{"compound": "GaNi2Lu6", "space_group": "Immm, orthorhombic", "system": "r2SCAN structure, axes a < b < c", "method": "HSE06 + Boltzmann transport with a constant mean free path", "remark": "the same calculation in r2SCAN missed its lab check", "apparent carrier conc. n_Hall at 295 K (from magnitude of avg. RH) [×10²² cm⁻³]": 1.45, "295 K Hall mobility per nm of MFP [cm²/Vs]": 1.22}
{"compound": "Ag2LiGe", "space_group": "Fm-3m, cubic", "system": "r2SCAN structure", "method": "r²SCAN + spin-orbit coupling + Boltzmann transport with a constant mean free path", "remark": "the same calculation in r2SCAN missed its lab check", "apparent carrier conc. n_Hall at 295 K (from magnitude of avg. RH) [×10²² cm⁻³]": 2.98, "295 K Hall mobility per nm of MFP [cm²/Vs]": 1.77}
{"compound": "Ga16Co3Y4", "space_group": "P4/mmm, tetragonal", "system": "r2SCAN structure", "method": "LAK + Boltzmann transport with a constant mean free path", "remark": "the same calculation in r2SCAN missed its lab check; so anisotropic that a polycrystal's value can lie far from the mean", "apparent carrier conc. n_Hall at 295 K (from magnitude of avg. RH) [×10²² cm⁻³]": 0.492, "295 K Hall mobility per nm of MFP [cm²/Vs]": 3.17}
{"compound": "Ca5Hg3", "space_group": "I4/mcm", "system": "r2SCAN structure", "method": "HSE06 + Boltzmann transport with a constant mean free path", "remark": "the same calculation in r2SCAN missed its lab check", "apparent carrier conc. n_Hall at 295 K (from magnitude of avg. RH) [×10²² cm⁻³]": 1.85, "295 K Hall mobility per nm of MFP [cm²/Vs]": 1.56}
{"compound": "chalcopyrite CuTlSe2", "system": "r2SCAN structure", "method": "PBEsol + Boltzmann transport with a constant mean free path", "remark": "the same calculation in r2SCAN missed its lab check; its Fermi surface is small, so slight doping could change this greatly; it has a gap, or nearly one, in some functional, so may be no metal", "apparent carrier conc. n_Hall at 295 K (from magnitude of avg. RH) [×10²² cm⁻³]": 0.0276, "295 K Hall mobility per nm of MFP [cm²/Vs]": 5.66}
{"compound": "PtSrAs", "space_group": "P63/mmc, hexagonal", "system": "r2SCAN structure", "method": "r²SCAN + spin-orbit coupling + Boltzmann transport with a constant mean free path", "remark": "the same calculation in r2SCAN missed its lab check; so anisotropic that a polycrystal's value can lie far from the mean", "apparent carrier conc. n_Hall at 295 K (from magnitude of avg. RH) [×10²² cm⁻³]": 0.864, "295 K Hall mobility per nm of MFP [cm²/Vs]": 4.62}
{"compound": "Ru3La2Ge5", "space_group": "Ibam, orthorhombic", "system": "r2SCAN structure, axes c < a < b", "method": "r²SCAN + spin-orbit coupling + Boltzmann transport with a constant mean free path", "remark": "the same calculation in r2SCAN missed its lab check; so anisotropic that a polycrystal's value can lie far from the mean", "apparent carrier conc. n_Hall at 295 K (from magnitude of avg. RH) [×10²² cm⁻³]": 0.265, "295 K Hall mobility per nm of MFP [cm²/Vs]": 2.90}
{"compound": "Pd3La7", "space_group": "P63mc, hexagonal", "system": "r2SCAN structure", "method": "PBEsol + Boltzmann transport with a constant mean free path", "remark": "the same calculation in r2SCAN missed its lab check", "apparent carrier conc. n_Hall at 295 K (from magnitude of avg. RH) [×10²² cm⁻³]": 2.39, "295 K Hall mobility per nm of MFP [cm²/Vs]": 0.857}